Simulation summary

crystal & symmetry & functional & mean atomic volume [Å^3/atom] \\
\hline
Cu₃PdSb₂ & P4mm, No. 99 & DFT (r2SCAN) & 16.6 \\